Calculated properties

With r2SCAN+D4, we obtain for tetragonal ZnAgNaSiTe4 in I-4 an electron effective mass of 0.16 m_e.
With r²SCAN, we obtain for stannite-type SnMnCu2S4 (+0.5% biaxial strain parallel to (110)) a strain normal to the (110) plane of -0.413 %.
With GGA-PBEsol, we obtain for NaBiSTe in R3m (remark: without LO-TO splitting) a highest zone-center phonon of 200 cm-1.
With MEAM (force field), we obtain for orthorhombic Ni4CoFe in Pmm2 a volume of 11.2 Å³/atom.
With OFR2, we obtain for rhombohedral ZnMg5O6 in R32 (+0.5% biaxial strain parallel to (0001)) a volume of 11.1 Å³/atom.
Calculations on RhCu in P4mm with BLYP yield a density of states within about 0.2 eV of the Fermi level of 1.329 states/eV per atom.
With PET-MAD-S 1.6 (machine-learned potential), we obtain for tetragonal Cu4HfSc in P4/mmm a formation energy of -0.20 eV/atom.
With HSE, we obtain for rhombohedral LiICl2 in R-3m a calculated band gap of 3.21 eV.
Calculations on tetragonal RhTaNb2 in P4/mmm with r²SCAN yield a formation energy of -0.24 eV/atom.
Calculations on YLuV2O8 in I-4 with r²SCAN yield a formation energy of -3.25 eV/atom.
Calculations on rhombohedral PdHf2Te3Se3 in R3 with MS-PBEl (remark: doubtful: it includes the strain energy of another functional's geometry) yield a formation energy of -0.80 eV/atom.
With PBEsol+DMFT, we obtain for monoclinic PtPd2Rh3O6 in C2/m a largest lasting moment of a d shell in the paramagnet of 0.085 μB, a largest instantaneous moment of a d shell of 1.031 μB and a mass enhancement of the quasiparticles of 1.135.